Calculated properties

CsCaLaNi6P6 in P4/nmm | r2SCAN | bulk modulus: 77 GPa
ZnSiAs2 in I2_12_12_1, No. 24, start: r²SCAN, carriers: holes | G0W0@r2SCAN, with spin-orbit coupling where it matters, at 300 K | G0W0 hole density-of-states effective mass: 0.38 m0